Task: estimate the DFT-r2SCAN result for the Ca-Mg compound Ca2Mg7 (No. 166).
Answer: mean Bader basin volume (Ca) 18.4 Å³ and mean Bader basin volume (Mg) 24.6 Å³

Q: What does DFT-r2SCAN give for Zr3Rh2CuAl3 (P-62m)?
A: The mean Bader basin volume (Zr) is 14.1 Å³, the mean Bader basin volume (Rh) is 25.3 Å³, the mean Bader basin volume (Cu) is 23.8 Å³ and the mean Bader basin volume (Al) is 12.0 Å³.

Q: What does r2SCAN+rVV10 give for K2SbCl5 (No. 14)?
A: The mean Bader basin volume (K) is 20.8 Å³, the mean Bader basin volume (Sb) is 20.7 Å³ and the mean Bader basin volume (Cl) is 32.0 Å³.

Q: What does DFT-r2SCAN give for the Ti-Ta-Zn compound Ti2TaZn3 (No. 123)?
A: The mean Bader basin volume (Ti) is 12.2 Å³, the mean Bader basin volume (Ta) is 16.6 Å³ and the mean Bader basin volume (Zn) is 17.3 Å³.